Simulation summary

We ran LDA (VWN) on TiW (space group No. 221) and found that its mean density of states in a window of roughly ±0.2 eV centred on EF is 1.692 states/eV per atom and its Fermi velocity averaged over the Fermi surface is 4.433 10⁵ m/s.
When ordered In0.5Ga0.5As (space group No. 186) (at a pressure of 2 GPa) is calculated with GGA-PBEsol, the mean density of states in a window of roughly ±0.2 eV centred on EF is 0.279 states/eV per atom.
When CsCl-type AgZn (under uniaxial strain of +0.5% in the [111] direction) is calculated with PBE+D3, the mean density of states in a window of roughly ±0.2 eV centred on EF is 0.250 states/eV per atom and the Fermi velocity averaged over the Fermi surface is 14.06 10⁵ m/s.
We ran GGA-PBEsol on RuNiAl4 (space group No. 166) (using the RuNiSi4 cell parameters) and found that its mean density of states in a window of roughly ±0.2 eV centred on EF is 0.496 states/eV per atom.
When rock-salt LaTe (space group Fm-3m) is calculated with rSCAN, the mean density of states in a window of roughly ±0.2 eV centred on EF is 0.641 states/eV per atom and the Fermi velocity averaged over the Fermi surface is 6.951 10⁵ m/s.
When AlB2-type NbB2 is calculated with r²SCAN, the mean density of states in a window of roughly ±0.2 eV centred on EF is 0.331 states/eV per atom and the Fermi velocity averaged over the Fermi surface is 8.520 10⁵ m/s.
We ran DFT-LDA on Ni3TeP3Cl3 (space group R3) (-1.6% uniaxial strain along [0001]) and found that its mean density of states in a window of roughly ±0.2 eV centred on EF is 0.604 states/eV per atom, its energy difference ΔE with respect to the unstrained lattice is 0.400 meV per atom and its uniaxial stress σ (positive in tension) is -0.459 GPa.
When SrGa2H2 (space group No. 164) is calculated with LAK, the mean density of states in a window of roughly ±0.2 eV centred on EF is 0.035 states/eV per atom.
We ran GGA-PBE on TiAgAl2 (space group No. 123) (at a pressure of 6 GPa) and found that its mean density of states in a window of roughly ±0.2 eV centred on EF is 0.475 states/eV per atom and its Fermi velocity averaged over the Fermi surface is 4.598 10⁵ m/s.
We ran GGA-PBE on Ag2Hf2O5 (space group No. 123) (using the Na2Hf2O5 cell parameters) (remark: doubtful) and found that its mean density of states in a window of roughly ±0.2 eV centred on EF is 0.057 states/eV per atom.
When TiGe (space group No. 194) is calculated with DFT-LDA, the mean density of states in a window of roughly ±0.2 eV centred on EF is 0.266 states/eV per atom and the Fermi velocity averaged over the Fermi surface is 3.184 10⁵ m/s.
We ran GGA-PBE on Ga2Al2N3As (space group P3m1) (+2.4% shear strain between [0001] and [1-100]) (remark: doubtful: the average over energy may be far from the value at the Fermi level itself, and can even change the other way) and found that its mean density of states in a window of roughly ±0.2 eV centred on EF is 0.112 states/eV per atom.
When PtPdSi (space group No. 216) (biaxially strained by +1.5% in the (001) plane) is calculated with r²SCAN+rVV10, the mean density of states in a window of roughly ±0.2 eV centred on EF is 0.389 states/eV per atom and the Fermi velocity averaged over the Fermi surface is 7.593 10⁵ m/s.
We ran DFT-LDA on Li2VSe2 (space group P-4m2) and found that its mean density of states in a window of roughly ±0.2 eV centred on EF is 0.536 states/eV per atom, its spin polarization around the Fermi energy is 79.09 % and its largest local magnetic moment (spin contribution) is 2.322 Bohr magnetons.
When Ta2W3CN4 (space group No. 38) (under uniaxial strain of +1% in the [001] direction) is calculated with optB88-vdW, the mean density of states in a window of roughly ±0.2 eV centred on EF is 0.335 states/eV per atom.
When In2AlAsSb2 (space group No. 22) is calculated with TPSS, the mean density of states in a window of roughly ±0.2 eV centred on EF is 0.416 states/eV per atom.
When ordered RuGe0.2Si0.8 (space group No. 166) (+2.4% shear deformation between [1-100] and [11-20]) is calculated with GGA-PBEsol, the mean density of states in a window of roughly ±0.2 eV centred on EF is 0.144 states/eV per atom, the energy difference ΔE with respect to the unstrained lattice is 2.520 meV per atom and the shearing stress (τ) is 2.694 GPa.
We ran GGA-PBE on Ge5Sn (space group No. 119) ([001] axis strained by +1.5%, remaining dimensions unchanged) and found that its mean density of states in a window of roughly ±0.2 eV centred on EF is 0.068 states/eV per atom, its energy difference ΔE with respect to the unstrained lattice is 1.634 meV per atom and its uniaxial stress σ (positive in tension) is 1.312 GPa.
When HfNbTi2Si4 (space group No. 47) is calculated with GGA-PBEsol, the mean density of states in a window of roughly ±0.2 eV centred on EF is 0.552 states/eV per atom.
When A15 Cr3Pt (initial structure: P42/mmc) is calculated with GGA-PBEsol, the mean density of states in a window of roughly ±0.2 eV centred on EF is 1.480 states/eV per atom and the E − E(Pm-3n) is 0.000 meV per atom.
We ran r²SCAN on Ta3S4 (space group C2/m) (+2% uniaxial strain along [100]) and found that its mean density of states in a window of roughly ±0.2 eV centred on EF is 0.385 states/eV per atom.
When Pd3PtGe2Si2 (space group Pm) (+1% uniaxial strain along [100], other dimensions held) is calculated with r²SCAN, the mean density of states in a window of roughly ±0.2 eV centred on EF is 0.245 states/eV per atom.
When Mn2Ni4ZnGe (space group No. 12) (under uniaxial strain of +2.4% in the [001] direction) is calculated with GGA-PBEsol, the mean density of states in a window of roughly ±0.2 eV centred on EF is 0.542 states/eV per atom, the spin polarization around the Fermi energy is -9.75 %, the largest local magnetic moment (spin contribution) is 3.232 Bohr magnetons, the energy difference ΔE with respect to the unstrained lattice is 2.450 meV per atom and the uniaxial stress σ (positive in tension) is 2.763 GPa.
When NbSSe (space group No. 164) is calculated with optB86b-vdW, the mean density of states in a window of roughly ±0.2 eV centred on EF is 0.908 states/eV per atom.
We ran WC on RuCu3 (space group No. 47) and found that its mean density of states in a window of roughly ±0.2 eV centred on EF is 0.688 states/eV per atom and its Fermi velocity averaged over the Fermi surface is 4.149 10⁵ m/s.
We ran GGA-PBEsol on TiBi2AlO6 (space group R-3) (+1.2% biaxial strain in the (0001) plane) and found that its mean density of states in a window of roughly ±0.2 eV centred on EF is 0.289 states/eV per atom, its energy difference ΔE with respect to the unstrained lattice is 3.439 meV per atom and its ⟨σ∥⟩ (tension positive) is 4.029 GPa.
When Fe3PdPtNi (space group No. 99) is calculated with r²SCAN (remark: not the ground state), the mean density of states in a window of roughly ±0.2 eV centred on EF is 0.953 states/eV per atom, the spin polarization around the Fermi energy is -74.21 % and the largest local magnetic moment (spin contribution) is 3.335 Bohr magnetons.
When ordered Ta0.25Nb0.75N (space group No. 187) (under uniaxial strain of +1.5% in the [0001] direction) is calculated with GGA-PBEsol (remark: doubtful), the mean density of states in a window of roughly ±0.2 eV centred on EF is 0.080 states/eV per atom.
When TaH2 (space group No. 225) is calculated with WC, the mean density of states in a window of roughly ±0.2 eV centred on EF is 0.359 states/eV per atom and the Fermi velocity averaged over the Fermi surface is 5.455 10⁵ m/s.
When WAs2 (space group No. 139) is calculated with MS2, the mean density of states in a window of roughly ±0.2 eV centred on EF is 0.681 states/eV per atom and the Fermi velocity averaged over the Fermi surface is 5.109 10⁵ m/s.
We ran GGA-PBEsol on SiGe2C (space group P-4m2) (+1.5% uniaxial strain along [100]) and found that its mean density of states in a window of roughly ±0.2 eV centred on EF is 0.074 states/eV per atom, its energy difference ΔE with respect to the unstrained lattice is 1.864 meV per atom and its uniaxial stress σ (positive in tension) is 2.508 GPa.
We ran LAK on IrPtNi2Si4 (space group No. 6) (under uniaxial strain of +1% in the [001] direction) and found that its mean density of states in a window of roughly ±0.2 eV centred on EF is 0.260 states/eV per atom.